Calculated properties

According to ωB97M-V//ωB97X-D3(BJ), gaseous RhCl2(NH2)⁻ (anion of: amidodichlororhodium) has a spin degeneracy of the electronic ground state of 2.
According to r2SCAN molecular dynamics, one impact of a neutral 5 eV H atom on clean Cu(111) (at normal incidence, aiming point 0.1 Å from the highest Cu atom, line of incidence 0.10 Å from surface Cu and 1.36 Å from Cu at a depth of 2.1 Å, substrate at 0 K, depths relative to the highest substrate atom, positive into the substrate) (remark: the total energy wasn't well conserved; one trajectory, not a mean; leaves out the loss to the electrons, which may be larger) has a substrate kinetic energy Ek at 10.3 fs of 0.33 eV and a substrate kinetic energy Ek at 51 fs of 0.07 eV.
According to rev-vdW-DF2//r2SCAN+rVV10, (10-10)-oriented wurtzite ZnO with H adsorbed on its bare surface to an areal density of 11.9 nm⁻² (1.34 nm^2 surface supercell) has a shift of the vacuum level from the unmodified surface, relative to the potential deep in the slab of 0.55 eV.
At the PBEsol level, Mg at the coincidence-site interface formed by joining Cu(111) to Ru(0001) (1 solute per 0.72 nm², 13:12 surface unit cell match, twist angle 16.1°, Ru strain -2.7% and -2.7%) (remark: the same calculation in r2SCAN missed its lab check; an idealized interface, with no sites tried inside the Ru; the conductor would break within itself first) shows a Rice-Wang embrittlement energy per solute atom, signed negative for embrittlers and positive for cohesion enhancers, solute ending up on the Cu fracture surface of -0.45 eV.
According to one-shot HSE06 on r2SCAN+rVV10 orbitals and geometries, a free-standing (110) film of 6 cation layers cut from tetragonal (P42/nmc) ZrO2 (indexed on a 3.6 × 3.6 × 5.2 Å cell, with 3 H2O taken up on each face per 26 Å² cell) (remark: not checked against measurements; some molecules are loosely bound and turn easily; sensitive to the arrangement of H; the k-mesh can miss a band edge) has an electron affinity from the bulk CBM, averaged over both surfaces of 1.11 eV.
At the PBE0-D3(BJ) on r2SCAN+rVV10 geometries level, the reaction Si-N + NH3 → Si-NH2 + H-N of one molecule with one Si-N bond in amorphous SiBCN with 8% H (modelled as Si28B24N54C8H10) (at one 1.84 Å bond picked for a low transition state and for a low product, with the attacked Si bonded to 4 N, and the leaving N to 3 Si at angles of 108° and 129° to the bond) (remark: the same calculation in r2SCAN+rVV10 missed its lab check on reaction energies; the glass is a bond-switching model; this glass's gap and easiest reactions may be those of defects) shows a ΔE_rxn (vs. free molecule + empty glass, negative = favourable) of -1.77 eV.
According to HSE06 on r2SCAN geometries, an O atom (bonded to 1 In, 1 Ga and 2 Zn; 2.90 Å from the defect) at interstitial H (charge -1; as a hydroxyl; nearest metals Ga at 2.4 Å, Ga at 2.5 Å, Zn at 2.5 Å, Ga at 2.6 Å and In at 2.7 Å) in InGaZnO₄ quenched into the amorphous state at 3 K ps⁻¹ (remark: such values missed their lab check; a learned potential made the glass; metals trap two of the electrons, and in HSE06 such forms are almost never as stable as charge +1; includes a lasting rearrangement of the glass) has a ¹⁷O quadrupole coupling C_Q (eQV_zz/h) of -3.93 MHz.
According to PBEsol, wurtzite GaN co-doped with Zn (12.5% of cation sites) and W (4.17% of cation sites) (cell and ions relaxed to zero stress, single Ga₄₀Zn₆W₂N₄₈ SQS cell) (remark: not checked against measurements) has a longitudinal acoustic velocity along c (open circuit) of 7.27 km s⁻¹.